DFT results

According to PBEsol on HSE06 geometries, Fe on Ga's site next to Zn on Ga's site in wurtzite GaN in P63mc (charge -1, spin 5/2, about Cs symmetry, nucleus: Ga with 4 N at 1.91 to 1.96 Å, 3.16 Å from the atom with the most spin, mean of 2 alike) has an e²qQ/h for ⁶⁹Ga of -8.55 MHz and a site spin magnetisation (Voronoi-cell integration) of 0.019 electrons.
At the r²SCAN on HSE06 geometries level, the complex formed by a nitrogen atom occupying an oxygen lattice site and a lithium atom occupying a gallium lattice site in β-Ga2O3 in #12 (charge +1, spin 1, on the Ga site with 4 O at a mean 1.84 Å and the O site with 3 Ga at a mean 1.91 Å, about C1 symmetry, nucleus: Ga with 4 O at 1.83 to 1.85 Å, 3.99 Å from the atom with the most spin) shows an e²qQ/h for ⁶⁹Ga of 16.4 MHz and a site spin magnetisation (Voronoi-cell integration) of 0.002 electrons.